First-principles data

Within PBEsol, ordered Ag<sub>2</sub>CdSiSe<sub>0.5</sub>S<sub>3.5</sub> (space group Pm) is found to have a longitudinal speed of sound in a polycrystal of 4.275 km/s, a transverse speed of sound in a polycrystal of 1.903 km/s and an elastic Debye temperature of 228.6 K.
Within PET-OMAD-S (machine-learned potential), strontium calcium gold antimonide (SrCaAuSb) (space group F-43m) is found to have a longitudinal speed of sound in a polycrystal of 3.313 km/s, a transverse speed of sound in a polycrystal of 1.811 km/s and an elastic Debye temperature of 200.0 K.
Within PBEsol, intermetallic PdPtAgGa (space group I4/mmm) is found to have a longitudinal speed of sound in a polycrystal of 4.314 km/s, a transverse speed of sound in a polycrystal of 2.042 km/s and an elastic Debye temperature of 277.6 K.
Within PET-MAD-S 1.6+D3(BJ) (machine-learned potential), potassium barium mercury antimonide (KBaHgSb) (space group F-43m) is found to have a longitudinal speed of sound in a polycrystal of 2.616 km/s, a transverse speed of sound in a polycrystal of 1.452 km/s and an elastic Debye temperature of 147.0 K.
Within HSE06, YLaRbKTe<sub>3</sub>S (space group Pm) is found to have a longitudinal speed of sound in a polycrystal of 3.405 km/s, a transverse speed of sound in a polycrystal of 1.955 km/s and an elastic Debye temperature of 195.4 K.
Within PBEsol, Al<sub>3</sub>B<sub>2</sub>As<sub>5</sub> (space group Imm2) is found to have a longitudinal speed of sound in a polycrystal of 6.208 km/s, a transverse speed of sound in a polycrystal of 3.645 km/s and an elastic Debye temperature of 452.6 K.
intermetallic TiNbAl<sub>2</sub> (space group Pmn2<sub>1</sub>) was studied in PBEsol, where its longitudinal speed of sound in a polycrystal equals 6.851 km/s, its transverse speed of sound in a polycrystal equals 3.828 km/s and its elastic Debye temperature equals 502.4 K.
In experiments on GaSb (F-43m) at ambient pressure, the longitudinal speed of sound is 4.3 km/s and the transverse speed of sound is 2.52 km/s. In experiments on GaSb (zincblende, F-43m) at ambient pressure, the Debye temperature is 266.1 K (from elastic constants, referred to 0 K). Within PET-OMAD-S (machine-learned potential), zinc blende GaSb (space group F-43m) (under 4 GPa) is found to have a longitudinal speed of sound in a polycrystal of 4.120 km/s, a transverse speed of sound in a polycrystal of 2.082 km/s and an elastic Debye temperature of 232.8 K.
Within PBEsol, Mn2InGe (space group I4mm) is found to have a longitudinal speed of sound in a polycrystal of 5.500 km/s, a transverse speed of sound in a polycrystal of 3.112 km/s and an elastic Debye temperature of 421.3 K.
Sc6AlGaN2 (space group Fm-3m) was studied in HSE06, where its longitudinal speed of sound in a polycrystal equals 7.995 km/s, its transverse speed of sound in a polycrystal equals 5.001 km/s and its elastic Debye temperature equals 640.0 K.
Within PBEsol, intermetallic HfSc<sub>5</sub>Ru<sub>4</sub>Ga<sub>2</sub> (space group I4/mmm) is found to have a longitudinal speed of sound in a polycrystal of 5.363 km/s, a transverse speed of sound in a polycrystal of 2.958 km/s and an elastic Debye temperature of 383.5 K.
Within PBEsol, intermetallic NiPd<sub>5</sub> (space group Cmmm) is found to have a longitudinal speed of sound in a polycrystal of 4.987 km/s, a transverse speed of sound in a polycrystal of 2.366 km/s and an elastic Debye temperature of 329.1 K.
Within PBEsol, Cd<sub>2</sub>Mg<sub>4</sub>Te<sub>5</sub>Se (space group P1) is found to have a longitudinal speed of sound in a polycrystal of 3.555 km/s, a transverse speed of sound in a polycrystal of 1.689 km/s and an elastic Debye temperature of 177.4 K.
Within MACE-MPA-0 (machine-learned potential), barium aluminum niobium oxide (Ba<sub>2</sub>AlNbO<sub>6</sub>) (space group Fm-3m) is found to have a longitudinal speed of sound in a polycrystal of 6.735 km/s, a transverse speed of sound in a polycrystal of 3.867 km/s and an elastic Debye temperature of 543.1 K.
intermetallic HfNbV<sub>4</sub> (space group F-43m) was studied in MACE-MPA-0 (machine-learned potential), where its longitudinal speed of sound in a polycrystal equals 5.243 km/s, its transverse speed of sound in a polycrystal equals 2.523 km/s and its elastic Debye temperature equals 338.3 K.
Ga<sub>2</sub>ZnSe<sub>3</sub>S (space group Cm) was studied in HISS+SOC, where its longitudinal speed of sound in a polycrystal equals 4.288 km/s, its transverse speed of sound in a polycrystal equals 2.484 km/s and its elastic Debye temperature equals 288.6 K.
Within PBEsol, intermetallic EuIrCuZn (space group R3m) is found to have a longitudinal speed of sound in a polycrystal of 3.381 km/s, a transverse speed of sound in a polycrystal of 1.835 km/s and an elastic Debye temperature of 228.2 K.
Within PBEsol, intermetallic HfZr<sub>2</sub>Ti<sub>3</sub>Al<sub>6</sub> (space group C2/m) is found to have a longitudinal speed of sound in a polycrystal of 6.129 km/s, a transverse speed of sound in a polycrystal of 3.462 km/s and an elastic Debye temperature of 443.9 K.
intermetallic Hf<sub>2</sub>CuPd (space group Fm-3m) was studied in PET-OMat-S (machine-learned potential), where its longitudinal speed of sound in a polycrystal equals 3.708 km/s, its transverse speed of sound in a polycrystal equals 1.444 km/s and its elastic Debye temperature equals 186.8 K.
Within PBEsol, Co4P4Se3S (space group R3) is found to have a longitudinal speed of sound in a polycrystal of 7.198 km/s, a transverse speed of sound in a polycrystal of 4.414 km/s and an elastic Debye temperature of 606.1 K.
Within PET-OMat-S (machine-learned potential), lithium magnesium mercury antimonide (LiMgHgSb) (space group F-43m) is found to have a longitudinal speed of sound in a polycrystal of 3.073 km/s, a transverse speed of sound in a polycrystal of 1.517 km/s and an elastic Debye temperature of 180.5 K.
Within PBEsol, intermetallic Zr<sub>2</sub>Co<sub>2</sub>Au (space group Immm) is found to have a longitudinal speed of sound in a polycrystal of 4.686 km/s, a transverse speed of sound in a polycrystal of 2.086 km/s and an elastic Debye temperature of 278.5 K.
niobium rhodium germanide (NbRhGe) (space group F-43m) was studied in MACE-MPA-0 (machine-learned potential), where its longitudinal speed of sound in a polycrystal equals 5.854 km/s, its transverse speed of sound in a polycrystal equals 2.757 km/s and its elastic Debye temperature equals 351.4 K.
MgCd5Pt4Au2 (space group I4/mmm) was studied in PBEsol, where its longitudinal speed of sound in a polycrystal equals 3.679 km/s, its transverse speed of sound in a polycrystal equals 1.648 km/s and its elastic Debye temperature equals 215.6 K.